Calculated properties

SbAsP6 in R3 was studied in PBEsol, where its average volume per atom equals 20.6 Å^3/atom.

Within LDA, Rb2RhCo2S4 (1 1 0) in Fmmm (9.8 Å thick) (remark: doubtful: it includes the strain energy of another functional's geometry) is found to have a surface energy σ of 1.07 J/m^2.